{"compound": "PbSnTe2", "system": "ultrathin sheet", "method": "PBE+SOC", "remark": "doubtful", "electron affinity [eV]": 3.69}
{"compound": "La2FeCoO6", "space_group": "P-1", "method": "PBE+U", "maximum local spin moment [μ_B]": 4.080}
{"compound": "orthorhombic ZrHfO3Te", "space_group": "Pmm2", "method": "DFT (PBEsol)", "static dielectric constant κ": 32.4}
{"compound": "rhombohedral C2Si5", "space_group": "R3m", "method": "DFT (PBEsol)", "enthalpy of formation [eV/atom]": 0.62}
{"compound": "α-AlPO4", "method": "r2SCAN meta-GGA", "remark": "doubtful", "harmonic mean of the directional hole effective masses [m₀]": 3.917}
{"compound": "orthorhombic AuO2", "space_group": "Cmcm", "method": "DFT (PBEsol)", "electronic DOS in a window of about ±0.2 eV centered on the Fermi energy [states/eV per atom]": 0.756}
{"compound": "hexagonal Co4MoTi", "space_group": "P-6m2", "method": "DFT-LDA", "electronic DOS in a window of about ±0.4 eV centered on the Fermi energy [states/eV per atom]": 1.581, "spin polarization P close to the Fermi level [%]": -2.55, "maximum local spin moment [μ_B]": 0.624}
{"compound": "tetragonal NbZr2HfO8", "space_group": "P-4m2", "method": "DFT (PBEsol)", "V/N [Å3/atom]": 10.8}
{"compound": "Al7GaN8", "space_group": "P3m1", "method": "DFT (PBEsol)", "V/N [Å3/atom]": 10.6}
{"compound": "Co2PBi", "space_group": "P-6m2", "method": "DFT-LDA", "enthalpy of formation [eV/atom]": -0.09}
{"compound": "Au", "space_group": "Im-3m", "method": "revPBE", "electronic DOS in a window of about ±0.2 eV centered on the Fermi energy [states/eV per atom]": 0.291, "Fermi velocity averaged over the Fermi surface [10⁵ m/s]": 13.76}
{"compound": "monoclinic ordered Na0.5Li0.5C", "space_group": "C2", "method": "DFT (PBE)", "enthalpy of formation [eV/atom]": 0.08}
{"compound": "cubic SnAu2Ag", "space_group": "F-43m", "system": "using the AgPd2Sn cell parameters", "method": "SCAN", "electronic DOS in a window of about ±0.2 eV centered on the Fermi energy [states/eV per atom]": 0.213, "Fermi velocity averaged over the Fermi surface [10⁵ m/s]": 11.51}
{"compound": "AlNb2C MAX phase", "method": "PET-MAD-S 1.6 (machine-learned potential)", "lowest optical-branch frequency at the BZ center (negative for an imaginary mode) [cm⁻¹]": 86.48}
{"compound": "wurtzite Si0.5Ge0.5", "space_group": "P63mc", "method": "PET-MAD-S 1.6 (machine-learned potential)", "arithmetic mean of the Voigt and Reuss shear moduli [GPa]": 48.92, "isotropic Young's modulus in the Voigt–Reuss–Hill (VRH) scheme [GPa]": 122.0, "ΔE relative to Pmma [meV/atom]": 23.74}
{"compound": "tetragonal PtCoFe", "space_group": "I4mm", "method": "PET-OMat-S (machine-learned potential)", "remark": "without LO-TO splitting", "highest optical phonon frequency at Γ [cm⁻¹]": 244}